## La5 Pb3 (space group P63/mcm, No. 193), -1.2% biaxial strain in the (0001) plane
r²SCAN results
density of electronic states g(E) within roughly 0.4 eV on either side of the Fermi level: 0.826 states/eV per atom
elastic strain energy: 3.476 meV/atom
mean in-plane stress σ_∥ (positive = tensile): -1.309 GPa

## Sn2S3Te (space group C2)
GW (G0W0@PBE) results
calculated electronic band gap: 2.49 eV

## Ti3NbCo12 (space group Cmmm), -1.5% biaxial strain in the (010) plane
GGA-PBEsol results
cell volume per atom: 10.8 Å³ per atom

## B5 Ga1 N6 (space group P-62m, No. 189), -2.4% biaxial strain in the (11-20) plane
SCAN results
hole effective mass m_h* harmonically averaged over directions: 0.971 m₀

## Cs3BrI2 (space group P4/mmm)
GGA-PBEsol results
softest optical mode frequency at q = 0 (negative if unstable): 26.77 1/cm
orientationally averaged electronic relative permittivity ε_r,∞: 3.402

## HfS2, sheet
HSE06@PBE results
calculated lowest direct band-gap energy E_dir: 3.181 eV

## CdHg2Te3 (space group C2), +1.5% uniaxial strain along [100]
GGA-PBEsol results
d_max from Cd to its first coordination shell: 2.921 angstrom
avg. transverse strain ε_T: -0.456 %

## Bi1 La1 O1 S2, nanosheet, +3% biaxial strain in its plane
RPBE results
calculated lowest direct band-gap energy E_dir: 0.976 eV

## Ge1 Sb2 Te7 Y2 (space group P3m1, No. 156), -1.5% biaxial strain in the (0001) plane
DFT-LDA results
cell volume per atom: 29.9 Å³ per atom

## VReS4 (space group P-6m2), +3% biaxial strain in the (0001) plane
DFT-LDA results
density of electronic states g(E) within roughly 0.2 eV on either side of the Fermi level: 0.860 states/eV per atom

## Cu2 In1 O4 Sc1 (space group P-31m, No. 162)
GGA-PBEsol results
average electron effective mass: 0.62 m₀

## Li2BiNbO6 (space group R3)
CHGNet 0.3.0 (machine-learned potential) results
softest optical mode frequency at q = 0 (negative if unstable): 138.4 1/cm